r²SCAN run on BeSiO3 (space group R-3) finished: net magnetization = 0.00 μB/atom
r²SCAN+U run on monoclinic beta-LiFeO₂ finished: formation energy per atom = -1.92 eV atom⁻¹ [lab value: LiFeO2 (cubic, Fm-3m): formation enthalpy = -769 kJ/mol (298 K)]
r²SCAN run on K4CuO4 (space group P-1) finished: largest site-resolved magnetic moment = 1.02 μ_B, magnetic polarization J = 0.00 T, energy gain of the FM state over the most stable alternative spin configuration = -3 meV per magnetic atom
a learned potential run on ordered NaMg₀.₅Zn₀.₅P (space group P4̄m2, tetragonal), pair: Mg Zn finished: lowest two-atom swap energy from a machine-learned potential (MLIP-relaxed cells, no DFT relaxation) = 0.17 eV, ΔE of the lowest-energy other atomic arrangement vs. the reference crystal by machine-learning force field (minimal cells, or any cell if clearly more stable than the reference, MLFF-relaxed and not DFT-relaxed) = 10 meV/atom
r²SCAN run on RhPt₂Al₂ intermetallic (space group I4/mmm, tetragonal) finished: ΔE vs. competing phases = 31 meV/atom, DOS at EF = 0.21 per eV per atom
r²SCAN+U run on CdCrO3 (space group Pnma) finished: formation energy per atom = -1.71 eV atom⁻¹
r²SCAN run on TlGdCuI5 (space group C2/c) finished: density = 5.34 g/cm3, ΔE vs. competing phases = 47 meV/atom, cohesive energy Ec = 3.05 eV atom⁻¹
r²SCAN run on ZrGa intermetallic (space group I4₁/amd, tetragonal) finished: density = 6.96 g/cm3, ΔE vs. competing phases = -53 meV/atom, cohesive energy Ec = 4.99 eV atom⁻¹, DOS at EF = 0.47 per eV per atom